{"compound": "CaCd₂Zn₂Se₅", "space_group": "R3m", "method": "PBEsol", "electron effective mass [m_e]": 0.09}
{"compound": "BePb₃S₂Te₂", "space_group": "R3m", "method": "r2SCAN", "electron effective mass [m_e]": 0.68}